Computed values

1. aqueous [ScF6]³⁻, octahedral, singlet: B3LYP-D4/C-PCM with 12 explicit outer waters av. Sc–F bond distance 2.041 Å, number of H-bonds donated to outer-shell waters 0.00, count of accepted hydrogen bonds from outer-sphere water 11